First-principles data

When Sr2MgSO6 (space group Fm-3m) is calculated with GW (G0W0 from PBE), the calculated smallest direct gap is 4.564 eV.

When MgTlO6I (space group P312) is calculated with GGA-PBEsol (remark: doubtful: two programs disagree under PBEsol), the calculated smallest direct gap is 0.648 eV.

When HgMg2O3 (space group P2/m) (same cell size and shape as Mg2CdO3) is calculated with HSE, the calculated smallest direct gap is 1.228 eV.

We ran HSE06+D3(BJ) on Al4CI6O (space group R3m) and found that its calculated smallest direct gap is 2.504 eV.